{"compound": "TiMnPdCd", "space_group": "Pmmm", "system": "under biaxial strain of +1.5% in the (010) plane", "method": "DFT (PBEsol)", "remark": "doubtful", "calculated band-gap energy [eV]": 0.00}
{"compound": "lead selenide (PbSe)", "space_group": "I4/mmm", "measured": "PbSe (cubic, Fm-3m): band gap 0.28 eV (direct)", "method": "HSE06 hybrid DFT", "calculated band-gap energy [eV]": 0.79}